DFT results

At the HSEsol level, rhombohedral AuGaO2 in R-3m shows an E_f of -1.27 eV atom⁻¹. At the r2SCAN meta-GGA level, rhombohedral Ta6In3C4 in R-3m shows an E_f of -0.52 eV atom⁻¹. According to r2SCAN meta-GGA, TaPd9In2 in P4/mmm has an E_f of -0.53 eV atom⁻¹. At the r2SCAN meta-GGA level, hexagonal Ir2Sn3 in P63/mmc shows an E_f of -0.26 eV atom⁻¹. According to r2SCAN+rVV10, orthorhombic CsCdThPSe2 in Cmc21 has an E_f of -1.31 eV atom⁻¹. According to r2SCAN meta-GGA, orthorhombic TiNbMoAl3Si3 in Fdd2 has an E_f of -0.41 eV atom⁻¹. According to r2SCAN meta-GGA, triclinic Li6InN3 in P-1 has an E_f of -0.42 eV atom⁻¹. According to r2SCANh, Ca15Zn4BeO20 in P1 has an E_f of -2.79 eV atom⁻¹.